Calculated properties

At the r²SCAN level, LaMg7Ni5 (Imm2) shows an ε1 at 633 nm of -6.3 and an imaginary permittivity ε″ at 633 nm of 16.

According to r²SCAN, Ca₂CuGa (P2₁/m, No. 11) has an ε1 at 633 nm of -8.1 and an imaginary permittivity ε″ at 633 nm of 9.6.